Simulation summary

With DFT-PBE, we obtain for Fe5 Ge1 Ni1 Sn1 [Amm2, no. 38] a crystal density of 8.499 g/cm3, an avg. NN distance r_NN of 2.521 Å, a cell parameter a of 4.259 Å, a b-axis lattice constant of 5.237 Å, a lattice constant c of 9.272 Å and an avg. NN distance at the Fe site (12 neighbors) of 2.629 Å.
Calculations on Ge1 Mo1 Si3 Ta1 [Amm2, no. 38] with DFT-PBEsol yield a crystal density of 8.436 g/cm3, an avg. NN distance r_NN of 2.651 Å, a cell parameter a of 4.603 Å, a b-axis lattice constant of 4.606 Å, a lattice constant c of 8.054 Å and an avg. NN distance at the Ta site (10 neighbors) of 2.669 Å.
With DFT-r2SCAN, we obtain for C6 Mo3 Ta1 W2 [P3m1, no. 156] a crystal density of 11.88 g/cm3, an avg. NN distance r_NN of 2.196 Å, a cell parameter a of 2.934 Å, a lattice constant c of 17.04 Å and an avg. NN distance at the Ta site (6 neighbors) of 2.266 Å.
Calculations on Re1 S2 Se2 Sn1 [P3m1, no. 156] with rev-vdW-DF2 yield a crystal density of 6.699 g/cm3, an avg. NN distance r_NN of 2.541 Å, a cell parameter a of 3.617 Å, a lattice constant c of 11.53 Å and an avg. NN distance at the Re site (6 neighbors) of 2.497 Å.
Calculations on TaW2MoSe8 [P-6m2] with PBE+D3(BJ) yield a crystal density of 8.774 g/cm3, an avg. NN distance r_NN of 2.547 Å, a cell parameter a of 3.314 Å, a lattice constant c of 25.39 Å and an avg. NN distance at the Mo site (6 neighbors) of 2.533 Å.
Calculations on Bi2 Ge1 Se2 Te2 [R3m, no. 160] with DFT-PBEsol yield a crystal density of 7.731 g/cm3, an avg. NN distance r_NN of 2.895 Å, a cell parameter a of 4.158 Å, a lattice constant c of 38.90 Å and an avg. NN distance at the Bi site (6 neighbors) of 3.194 Å.
With DFT-PBEsol, we obtain for Co5 Cu1 Pt2 [P3m1, no. 156] a crystal density of 12.88 g/cm3, an avg. NN distance r_NN of 2.496 Å, a cell parameter a of 2.598 Å, a lattice constant c of 16.51 Å and an avg. NN distance at the Pt site (12 neighbors) of 2.625 Å.
With DFT-PBE, we obtain for B1 Ga2 N4 Sc1 [Pm, no. 6] a crystal density of 4.786 g/cm3, an avg. NN distance r_NN of 1.776 Å, a cell parameter a of 5.055 Å, a b-axis lattice constant of 3.166 Å, a lattice constant c of 5.450 Å and a β angle of the conventional unit cell of 91.86 °.
When SnS (Fm-3m) is measured, a = 5.8 Å (NaCl type, 298 K). When SnS (orthorhombic, Pnma) is measured, the density is 5.08 g/cm³. Calculations on rock-salt tin monosulfide with DFT-PBEsol yield a crystal density of 5.309 g/cm3, an avg. NN distance r_NN of 2.867 Å, a cell parameter a of 5.735 Å and a min. NN distance for Sn of 2.867 Å.
Calculations on ordered Ge0.25Si0.75C [Amm2, no. 38] with DFT-PBEsol yield a crystal density of 3.966 g/cm3, an avg. NN distance r_NN of 1.894 Å, a cell parameter a of 3.119 Å, a b-axis lattice constant of 6.239 Å, a lattice constant c of 8.817 Å and an avg. NN distance at the Ge site (4 neighbors) of 1.952 Å.
With DFT-PBE, we obtain for ordered Mg0.25Zn0.75O [P3m1, no. 156] a crystal density of 4.783 g/cm3, an avg. NN distance r_NN of 1.999 Å, a cell parameter a of 3.279 Å, a lattice constant c of 10.61 Å and an avg. NN distance at the O site (4 neighbors) of 2.002 Å.
With DFT-PBE, we obtain for Cd2 Eu1 Na1 [P4/mmm, no. 123] a crystal density of 5.802 g/cm3, an avg. NN distance r_NN of 3.306 Å, a cell parameter a of 3.861 Å, a lattice constant c of 7.677 Å and an avg. NN distance at the Cd site (14 neighbors) of 3.559 Å.
Experiment gives NbC (Fm-3m) a density of 7.6 g/cm³ (given as specific gravity). Calculations on NbC (niobium carbide) [P6_3mc, no. 186] with DFT-r2SCAN yield a crystal density of 6.190 g/cm3, an avg. NN distance r_NN of 2.082 Å, a cell parameter a of 3.434 Å, a lattice constant c of 22.05 Å and an avg. NN distance at the Nb site (4 neighbors) of 2.091 Å.
Calculations on Cu1 H2 O2 P1 [C2/m, no. 12] with PBE+D3(BJ) yield a crystal density of 3.116 g/cm3, an avg. NN distance r_NN of 1.573 Å, a cell parameter a of 10.19 Å, a b-axis lattice constant of 5.615 Å, a lattice constant c of 5.268 Å and a β angle of the conventional unit cell of 114.6 °.
With DFT-PBE, we obtain for ordered Hf0.75Zr0.25O2 [Pmm2, no. 25] a crystal density of 9.239 g/cm3, an avg. NN distance r_NN of 2.066 Å, a cell parameter a of 3.598 Å, a b-axis lattice constant of 7.193 Å, a lattice constant c of 5.241 Å and an avg. NN distance at the Zr site (4 neighbors) of 2.077 Å.
Experimentally, B2 Fe5 Si1 (I4/mcm) has a = 5.54, c = 10.32 Å (Cr5B3 type). With DFT-PBEsol, we obtain for B2 Fe5 Si1 [I4/mcm, no. 140] a crystal density of 7.291 g/cm3, an avg. NN distance r_NN of 2.084 Å, a cell parameter a of 5.445 Å, a lattice constant c of 10.11 Å and a mean first-shell distance at the Fe site of 2.327 Å.